Calculations on the (100) surface of NiPtSi2 (Pmn21) (3.5 Å thick film) with DFT-PBEsol yield a work function of 5.0 eV.